Relaxed structures from a DFT study of interstitial Na at the perfect screw dislocation in CdTe (F-43m)

They can include metastable forms and reference structures, such as a clean host or a free molecule. Learned potentials proposed many of the starting structures, and made any amorphous part.

The defect in the dipole's cell (Cd288NaTe288, charge +1), relaxed in r2SCAN:
577
Lattice="24.4714 -22.6404 2.3182 23.7863 22.6404 -2.3204 0 0 18.5481" pbc="T T T"
Te 14.289 10.788 -1.065
Cd 33.041 11.862 -0.887
Cd 30.338 8.103 -0.809
Cd 16.98 11.657 -0.783
Te 27.677 7.121 -0.669
Te 30.357 10.932 -0.718
Te 17.01 14.482 -0.729
Cd 22.308 7.977 -0.641
Te 22.322 10.814 -0.618
Cd 24.986 11.791 -0.604
Cd 19.649 15.473 -0.489
Cd 27.646 15.605 -0.501
Te 24.983 14.625 -0.437
Te 19.674 18.31 -0.246
Te 27.59 18.432 -0.203
Cd 22.305 19.34 -0.123
Te 2.287 -0.46 0.258
Cd 4.944 0.52 0.301
Cd 45.154 0.425 0.366
Cd 14.452 -3.308 0.484
Te 42.497 -0.569 0.521
Te 10.297 -0.436 0.519
Te 4.905 3.345 0.563
Te 36.285 -4.243 0.743
Cd 39.766 4.201 0.805
Cd 7.571 4.294 0.76
Te 7.575 7.129 0.814
Cd 37.142 0.418 0.918
Te 39.744 7.038 0.994
Te 37.087 3.258 1.053
Cd 10.262 8.019 1.092
Cd 36.125 -7.024 1.154
Cd 12.947 11.764 1.224
Te 12.948 3.242 1.3
Cd 34.389 8.05 1.254
Cd 11.925 -6.953 1.422
Cd 12.919 0.408 1.404
Te 15.626 6.995 1.381
Te 34.379 10.887 1.404
Cd 15.635 4.158 1.546
Cd 31.667 4.353 1.492
Te 31.692 7.175 1.493
Te 9.255 -7.941 1.626
Te 34.392 -0.255 1.601
Cd 18.302 7.931 1.58
Te 18.313 10.765 1.562
Cd 29.003 11.849 1.616
Te 11.934 -4.12 1.737
Te 20.992 3.243 1.731
Te 29.017 3.365 1.714
Te 23.661 7.06 1.681
Cd 26.324 8.039 1.655
Te 26.339 10.872 1.706
Cd 20.973 11.745 1.698
Te 18.344 -0.575 1.847
Cd 23.651 4.227 1.777
Te 29.003 14.681 1.798
Cd 34.182 -3.013 1.917
Cd 29 0.545 1.913
Te 20.965 14.581 1.853
Cd 23.627 15.55 1.89
Cd 6.465 -3.228 1.997
Te 26.365 -0.464 2.016
Cd 20.998 0.413 1.959
Cd 26.228 19.365 2.141
Cd 38.579 -3.465 2.198
Te 23.568 18.378 2.206
Cd 26.467 -3.275 2.424
Te 23.832 -4.278 2.45
Te 31.78 -4.219 2.527
Cd 18.512 -3.356 2.509
Te 6.286 -0.438 2.601
Cd 0.93 0.482 2.596
Te 46.523 -0.502 2.661
Cd 24.012 -18.411 2.849
Cd 23.951 -7.101 2.776
Te 15.863 -4.303 2.808
Cd 8.932 0.539 2.843
Te 21.343 -19.383 2.923
Te 21.289 -8.067 2.857
Te 29.349 -7.98 2.856
Cd 41.075 0.364 2.873
Te 24.007 -15.577 2.976
Cd 26.678 -14.614 2.983
Te 26.683 -11.776 2.955
Cd 21.306 -10.899 2.989
Cd 29.356 -10.824 3.037
Cd 32.039 -7.077 2.972
Cd 18.638 -14.675 3.104
Cd 15.928 -7.12 3.115
Te 41.094 3.21 3.099
Te 8.924 3.362 3.089
Te 18.633 -11.841 3.16
Te 38.436 -0.674 3.162
Te 34.733 -11.779 3.259
Cd 38.403 8.024 3.329
Cd 35.749 4.237 3.402
Te 11.602 7.053 3.437
Cd 13.264 -10.802 3.519
Te 37.44 -8.047 3.484
Te 35.73 7.075 3.546
Cd 11.6 4.211 3.585
Te 14.292 10.794 3.563
Te 13.259 -7.966 3.696
Cd 14.288 7.957 3.678
Cd 33.043 11.858 3.743
Te 14.302 -0.661 3.847
Te 33.033 3.446 3.796
Cd 30.341 8.099 3.826
Cd 40.15 -7.221 3.882
Cd 32.961 0.644 3.922
Te 16.965 3.191 3.888
Te 19.646 6.998 3.909
Te 30.359 10.928 3.918
Cd 16.97 11.699 3.875
Cd 7.893 -7.016 3.971
Cd 19.632 4.161 4.034
Cd 27.663 4.29 4.035
Te 27.679 7.12 3.968
Cd 22.307 7.979 3.995
Te 22.323 10.816 4.013
Cd 24.987 11.792 4.032
Te 16.966 14.531 3.956
Cd 16.948 0.346 4.122
Te 25.007 3.304 4.103
Cd 27.645 15.602 4.134
Cd 10.467 -3.172 4.184
Te 30.356 -0.408 4.245
Te 24.981 14.625 4.194
Cd 19.608 15.524 4.173
Te 40.093 -4.46 4.323
Te 7.825 -4.18 4.276
Cd 42.723 -3.465 4.317
Te 22.367 -0.517 4.303
Cd 25.015 0.478 4.321
Te 27.589 18.429 4.427
Te 19.504 18.367 4.466
Cd 22.184 19.315 4.527
Te 19.855 -4.311 4.843
Te 27.796 -4.246 4.768
Cd 22.5 -3.324 4.756
Cd 30.396 -3.194 4.788
Te 2.282 -0.464 4.89
Cd 4.941 0.516 4.936
Cd 45.159 0.406 5.019
Te 25.305 -8.03 5.107
Cd 14.453 -3.308 5.12
Te 25.364 -19.331 5.159
Cd 28.032 -18.362 5.203
Cd 19.943 -7.131 5.172
Cd 27.972 -7.071 5.15
Te 42.464 -0.593 5.155
Te 10.297 -0.436 5.157
Te 4.904 3.342 5.199
Cd 19.981 -18.459 5.255
Te 28.033 -15.527 5.304
Cd 22.651 -14.663 5.3
Te 22.653 -11.827 5.306
Cd 25.322 -10.867 5.266
Te 33.455 -7.936 5.33
Te 19.978 -15.624 5.409
Cd 30.707 -14.569 5.438
Te 30.725 -11.728 5.369
Te 17.277 -8.067 5.425
Cd 39.734 4.212 5.41
Cd 7.569 4.294 5.396
Cd 17.287 -10.898 5.488
Cd 33.412 -10.791 5.549
Te 36.45 -4.191 5.534
Cd 37.097 0.365 5.526
Te 7.575 7.13 5.451
Te 39.736 7.044 5.625
Te 37.077 3.22 5.685
Cd 10.262 8.023 5.728
Te 14.603 -11.783 5.809
Cd 36.143 -6.991 5.779
Te 12.948 3.242 5.936
Cd 34.388 8.055 5.883
Cd 12.961 11.743 5.863
Cd 12.92 0.408 6.041
Te 15.626 6.997 6.016
Te 34.379 10.89 6.038
Cd 11.926 -6.955 6.057
Cd 31.668 4.353 6.132
Te 31.694 7.174 6.131
Te 34.36 -0.309 6.202
Cd 15.635 4.159 6.181
Cd 18.302 7.933 6.215
Te 18.315 10.768 6.196
Te 9.256 -7.944 6.261
Te 23.662 7.061 6.315
Cd 26.325 8.039 6.291
Te 26.34 10.872 6.342
Cd 20.975 11.749 6.327
Cd 29.005 11.847 6.252
Te 11.934 -4.122 6.373
Cd 34.119 -3.089 6.405
Te 20.993 3.244 6.367
Te 29.019 3.364 6.354
Cd 23.652 4.228 6.413
Te 29.003 14.679 6.433
Te 18.346 -0.574 6.484
Te 20.971 14.586 6.471
Cd 23.637 15.552 6.526
Cd 6.463 -3.227 6.63
Cd 21 0.414 6.596
Cd 29.006 0.543 6.556
Na 40.538 -2.629 6.664
Te 26.371 -0.465 6.657
Te 23.56 18.381 6.812
Cd 26.221 19.366 6.762
Te 23.839 -4.277 7.092
Te 31.737 -4.242 7.13
Cd 18.513 -3.355 7.147
Cd 26.475 -3.277 7.072
Te 6.284 -0.439 7.237
Cd 0.931 0.472 7.229
Te 46.522 -0.514 7.303
Cd 23.953 -7.101 7.415
Te 15.864 -4.302 7.445
Cd 24.001 -18.424 7.487
Te 21.29 -8.066 7.495
Te 29.34 -7.991 7.49
Cd 8.93 0.539 7.479
Te 21.328 -19.4 7.558
Te 24.001 -15.588 7.612
Cd 26.672 -14.623 7.619
Te 26.678 -11.784 7.59
Cd 21.304 -10.899 7.625
Cd 32.029 -7.094 7.591
Cd 41.133 0.518 7.559
Cd 18.634 -14.675 7.737
Cd 29.35 -10.836 7.671
Te 41.078 3.309 7.742
Te 8.922 3.361 7.725
Te 18.632 -11.841 7.796
Cd 15.929 -7.119 7.752
Te 34.737 -11.772 7.898
Te 38.381 -0.549 7.885
Cd 37.596 -3.399 7.956
Cd 35.746 4.246 8.017
Cd 38.402 8.024 7.969
Te 37.45 -8.054 8.106
Te 11.601 7.053 8.073
Cd 13.265 -10.801 8.156
Cd 11.599 4.211 8.221
Te 35.727 7.083 8.177
Te 14.294 10.791 8.207
Te 13.26 -7.965 8.332
Cd 14.288 7.953 8.315
Te 33.041 3.428 8.427
Cd 33.044 11.859 8.38
Te 14.302 -0.661 8.483
Cd 32.979 0.621 8.545
Te 16.965 3.191 8.524
Te 19.646 6.998 8.542
Cd 30.343 8.097 8.465
Cd 16.971 11.704 8.504
Cd 40.108 -7.137 8.579
Cd 7.894 -7.018 8.605
Te 27.681 7.12 8.605
Cd 22.307 7.982 8.628
Te 22.322 10.819 8.644
Te 30.361 10.927 8.555
Te 16.974 14.537 8.588
Te 25.009 3.303 8.739
Cd 19.632 4.161 8.669
Cd 27.664 4.29 8.673
Cd 24.987 11.792 8.667
Cd 10.466 -3.174 8.818
Cd 16.948 0.346 8.758
Te 24.984 14.626 8.83
Cd 19.634 15.483 8.809
Cd 27.647 15.604 8.769
Te 7.824 -4.182 8.909
Te 22.369 -0.517 8.939
Te 30.372 -0.412 8.886
Cd 25.017 0.477 8.96
Te 27.584 18.432 9.052
Te 40.065 -4.344 9.196
Cd 42.759 -3.374 9.231
Te 19.611 18.315 9.177
Cd 22.259 19.332 9.167
Te 27.823 -4.24 9.41
Cd 22.502 -3.324 9.395
Cd 30.432 -3.195 9.437
Te 19.858 -4.309 9.48
Te 2.28 -0.465 9.527
Cd 45.159 0.432 9.645
Cd 4.939 0.514 9.573
Te 25.313 -8.025 9.745
Te 25.358 -19.34 9.794
Cd 28.026 -18.369 9.838
Cd 19.944 -7.129 9.809
Cd 27.979 -7.066 9.789
Cd 14.453 -3.309 9.757
Te 42.486 -0.561 9.78
Te 10.296 -0.438 9.792
Te 4.901 3.34 9.835
Cd 20.004 -18.44 9.895
Te 28.027 -15.534 9.94
Cd 22.658 -14.655 9.935
Te 22.658 -11.82 9.942
Cd 25.328 -10.861 9.903
Te 19.982 -15.607 10.045
Te 30.713 -11.738 10.008
Te 33.42 -7.956 9.971
Cd 7.568 4.29 10.033
Cd 30.701 -14.58 10.076
Cd 17.287 -10.896 10.125
Te 17.278 -8.065 10.062
Cd 39.759 4.248 10.124
Te 7.573 7.125 10.088
Cd 33.399 -10.813 10.192
Cd 37.139 0.527 10.28
Te 37.071 3.341 10.35
Te 39.746 7.077 10.273
Te 14.604 -11.781 10.447
Cd 36.135 -7.18 10.432
Te 36.333 -4.307 10.361
Cd 10.26 8.016 10.367
Cd 34.388 8.054 10.521
Cd 12.96 11.731 10.513
Te 12.947 3.241 10.572
Cd 11.927 -6.956 10.694
Cd 12.918 0.407 10.677
Te 15.626 6.993 10.654
Te 34.379 10.89 10.675
Cd 15.634 4.156 10.818
Cd 31.677 4.34 10.766
Te 31.696 7.164 10.766
Cd 18.301 7.932 10.848
Te 18.316 10.766 10.825
Te 9.257 -7.944 10.896
Te 34.391 -0.201 10.878
Te 23.663 7.059 10.948
Cd 26.325 8.038 10.927
Cd 29.006 11.848 10.887
Te 11.935 -4.123 11.008
Te 20.993 3.242 11.001
Te 29.023 3.362 10.99
Cd 23.651 4.227 11.048
Te 26.341 10.872 10.976
Cd 20.98 11.734 10.968
Te 18.345 -0.574 11.12
Te 20.982 14.568 11.12
Te 29.006 14.68 11.066
Cd 34.137 -2.921 11.243
Cd 20.999 0.412 11.231
Cd 29.015 0.542 11.197
Cd 23.639 15.554 11.162
Cd 6.46 -3.229 11.262
Te 26.378 -0.464 11.293
Cd 26.246 19.37 11.403
Te 23.592 18.382 11.463
Te 23.849 -4.272 11.728
Cd 38.683 -3.409 11.71
Cd 26.489 -3.276 11.711
Te 31.781 -4.226 11.783
Cd 18.513 -3.355 11.784
Te 46.526 -0.502 11.93
Te 6.283 -0.441 11.873
Cd 0.932 0.479 11.867
Cd 24.013 -18.412 12.125
Te 21.295 -8.059 12.131
Te 29.353 -7.976 12.129
Cd 23.957 -7.095 12.051
Te 15.864 -4.302 12.082
Cd 8.929 0.536 12.116
Te 21.338 -19.379 12.199
Te 24.006 -15.577 12.249
Te 26.684 -11.775 12.228
Cd 41.115 0.389 12.172
Cd 26.678 -14.614 12.257
Cd 21.311 -10.891 12.263
Cd 29.356 -10.822 12.312
Cd 32.048 -7.089 12.265
Cd 18.648 -14.66 12.381
Te 18.638 -11.828 12.434
Cd 15.928 -7.119 12.389
Te 41.104 3.232 12.383
Te 8.921 3.358 12.362
Te 34.735 -11.78 12.538
Te 38.458 -0.612 12.465
Cd 38.408 8.035 12.621
Cd 35.73 4.283 12.711
Te 11.6 7.048 12.711
Cd 13.265 -10.801 12.794
Te 37.447 -8.077 12.791
Te 35.725 7.112 12.83
Cd 11.598 4.206 12.858
Te 14.298 10.777 12.851
Te 13.26 -7.964 12.97
Cd 14.288 7.942 12.956
Cd 33.042 11.859 13.018
Te 14.3 -0.663 13.12
Te 33.03 3.442 13.084
Cd 30.343 8.097 13.097
Cd 16.978 11.681 13.145
Cd 40.122 -7.165 13.226
Cd 7.897 -7.018 13.241
Te 16.963 3.188 13.161
Te 19.647 6.99 13.173
Te 27.68 7.12 13.241
Te 30.359 10.927 13.191
Te 16.988 14.509 13.233
Cd 32.973 0.637 13.254
Cd 19.631 4.155 13.303
Cd 27.664 4.29 13.308
Cd 22.309 7.97 13.265
Te 22.331 10.805 13.281
Cd 24.991 11.79 13.303
Cd 16.946 0.344 13.394
Te 25.008 3.306 13.375
Cd 19.632 15.5 13.444
Cd 27.654 15.604 13.405
Te 7.827 -4.181 13.54
Cd 10.469 -3.174 13.453
Te 30.369 -0.418 13.528
Te 24.993 14.624 13.464
Te 22.37 -0.515 13.575
Cd 25.018 0.479 13.594
Te 27.607 18.432 13.69
Cd 42.734 -3.349 13.818
Te 19.622 18.327 13.775
Cd 22.261 19.332 13.806
Te 40.129 -4.397 13.86
Cd 22.505 -3.322 14.029
Te 19.86 -4.307 14.116
Te 27.834 -4.237 14.05
Cd 30.451 -3.204 14.09
Te 2.284 -0.461 14.164
Cd 4.942 0.517 14.21
Cd 45.169 0.433 14.285
Te 25.364 -19.333 14.432
Te 25.313 -8.024 14.381
Cd 19.946 -7.127 14.447
Cd 27.978 -7.064 14.427
Cd 14.45 -3.309 14.394
Te 42.51 -0.557 14.428
Te 10.295 -0.439 14.43
Cd 19.992 -18.445 14.54
Cd 28.032 -18.365 14.475
Cd 25.328 -10.86 14.54
Te 4.904 3.343 14.472
Te 28.031 -15.53 14.577
Cd 22.658 -14.655 14.574
Te 22.658 -11.819 14.579
Te 30.718 -11.733 14.644
Te 33.441 -7.951 14.62
Te 19.984 -15.611 14.685
Cd 30.704 -14.574 14.712
Te 17.28 -8.061 14.7
Te 36.306 -4.241 14.658
Cd 39.767 4.208 14.731
Cd 7.57 4.293 14.67
Te 7.574 7.128 14.724
Cd 17.291 -10.892 14.765
Cd 33.405 -10.803 14.83
Cd 37.132 0.427 14.862
Te 39.745 7.044 14.907
Te 37.085 3.267 14.969
Cd 10.261 8.019 15.003
Te 14.606 -11.772 15.088
Cd 36.131 -7.016 15.085
Cd 12.957 11.75 15.139
Te 12.946 3.238 15.21
Cd 34.382 8.067 15.175
Cd 11.925 -6.956 15.332
Cd 12.918 0.405 15.315
Te 15.625 6.988 15.296
Te 34.377 10.901 15.318
Cd 31.663 4.357 15.415
Te 31.69 7.178 15.408
Te 9.255 -7.943 15.535
Te 34.395 -0.285 15.528
Cd 15.633 4.151 15.458
Cd 18.306 7.909 15.485
Te 18.33 10.74 15.458
Cd 29.004 11.849 15.525
Te 11.931 -4.122 15.647
Te 20.991 3.245 15.64
Te 29.016 3.361 15.628
Te 23.661 7.061 15.591
Cd 26.324 8.04 15.564
Te 26.338 10.873 15.617
Cd 20.987 11.725 15.601
Cd 23.65 4.228 15.686
Te 20.999 14.557 15.738
Te 29.002 14.681 15.709
Te 18.343 -0.573 15.757
Cd 29.01 0.539 15.835
Cd 23.651 15.551 15.796
Cd 6.479 -3.225 15.899
Cd 34.221 -3.052 15.909
Te 26.372 -0.464 15.929
Cd 20.997 0.415 15.867
Cd 26.269 19.374 16.036
Te 23.621 18.38 16.088
Cd 38.508 -3.445 16.22
Cd 26.486 -3.276 16.343
Te 23.847 -4.274 16.364
Te 31.785 -4.224 16.443
Cd 18.511 -3.355 16.419
Te 6.285 -0.438 16.511
Cd 0.938 0.48 16.507
Te 46.535 -0.502 16.573
Cd 23.956 -7.097 16.688
Te 15.863 -4.301 16.719
Te 21.347 -19.376 16.837
Cd 24.017 -18.408 16.763
Te 21.294 -8.063 16.768
Te 29.346 -7.981 16.766
Cd 41.106 0.365 16.797
Cd 8.93 0.54 16.754
Te 24.009 -15.574 16.887
Cd 26.68 -14.613 16.894
Te 26.682 -11.775 16.865
Cd 21.309 -10.895 16.9
Cd 29.355 -10.825 16.947
Cd 32.035 -7.081 16.891
Cd 18.64 -14.67 17.018
Cd 15.928 -7.118 17.027
Te 41.1 3.215 17.015
Te 8.922 3.361 16.999
Te 18.636 -11.837 17.072
Te 38.45 -0.641 17.087
Te 34.736 -11.779 17.174
Cd 38.408 8.019 17.249
Cd 35.747 4.247 17.318
Te 11.6 7.05 17.347
Cd 13.265 -10.797 17.436
Te 37.438 -8.06 17.402
Cd 11.6 4.208 17.496
Te 35.729 7.084 17.46
Te 13.26 -7.961 17.609
Cd 14.285 7.953 17.591
Te 33.036 3.439 17.71
Cd 40.109 -7.16 17.845
Te 14.301 -0.662 17.758
Te 16.966 3.188 17.801
Te 19.646 6.994 17.822
Cd 7.893 -7.017 17.881
Cd 32.98 0.633 17.854
Cd 19.632 4.158 17.946
Cd 27.659 4.291 17.945
Cd 16.948 0.344 18.033
Te 25.004 3.305 18.013
Cd 10.466 -3.173 18.095
Te 7.824 -4.18 18.187
Te 22.364 -0.516 18.211
Te 30.37 -0.412 18.164
Cd 25.011 0.478 18.229
Te 40.085 -4.372 18.351
Cd 42.702 -3.352 18.385
Te 27.823 -4.239 18.687
Cd 22.497 -3.324 18.661
Cd 30.434 -3.199 18.726
Te 19.854 -4.311 18.751
Te 25.311 -8.026 19.019
Te 25.367 -19.332 19.07
Cd 28.034 -18.363 19.113
Cd 19.943 -7.131 19.083
Cd 27.977 -7.065 19.064
Cd 19.985 -18.455 19.172
Te 28.032 -15.529 19.215
Cd 22.654 -14.659 19.211
Te 22.657 -11.822 19.217
Cd 25.326 -10.862 19.178
Te 33.433 -7.952 19.249
Te 19.982 -15.618 19.321
Cd 30.705 -14.574 19.349
Te 30.716 -11.734 19.281
Te 17.278 -8.067 19.337
Cd 17.287 -10.898 19.401
Cd 33.402 -10.801 19.462
Te 14.605 -11.785 19.723
